cubic AlPtP in F-43m / r2SCAN, for the best-conducting or the mean polarisation / lowest plasmon energy ħω_p (highest-conductivity or averaged polarization) 20.21 eV
rhombohedral KRbCs3I5 in R3m / r2SCAN+rVV10 / ρ_calc 3.70 g cm⁻³ / energy above the convex hull of competing phases 29 meV/atom / cohesive energy (E_coh) 2.87 eV atom⁻¹
triclinic Li5NbSi2O9·H2O in P1 / r²SCAN / ΔHf -2.4 eV atom⁻¹
orthorhombic Be2NiCo2B in Cmcm, element: Ni / r2SCAN, harmonic / min ω_opt(Γ) (r2SCAN, < 0 if imaginary) 136 1/cm / highest q = 0 phonon frequency from the analytic part of the r2SCAN dynamical matrix 581 1/cm / r2SCAN minimum phonon frequency ω_min over cell-doubling modes (< 0 if imaginary) 117 1/cm / ω_max (r2SCAN) 591 1/cm / average phonon frequency ⟨ω⟩ calculated with r2SCAN 367 1/cm / upper edge divided by lower edge of the lowest-frequency gap in the r2SCAN phonon spectrum (set to 1 without a gap) 1.16
monoclinic SnSrP2Se6 in P21 / r2SCAN, of the electrons alone, at long wavelengths / optical birefringence 0.044 / refraction index 2.736
trigonal Zn2SrF6 in P-31m / r²SCAN / ρ_calc 4.34 g cm⁻³ / energy above the convex hull of competing phases 12 meV/atom / cohesive energy (E_coh) 4.24 eV atom⁻¹
orthorhombic NiHfSi3 in Cmmm / r²SCAN / magnetic moment 0.0 μB per atom
monoclinic CrHg2O4 in P2/c / r2SCAN+rVV10 / magnetic moment 0.0 μB per atom